{"compound": "CrPt4NiP", "space_group": "P4/mmm", "method": "HSE06", "remark": "doubtful", "ΔHf [eV atom⁻¹]": -0.48}
{"compound": "Mn2Pb3Se3Te2", "space_group": "R-3m", "method": "PET-OMat-S (machine-learned potential)", "softest optical mode frequency at q = 0 (negative if unstable) [cm⁻¹]": 23.14}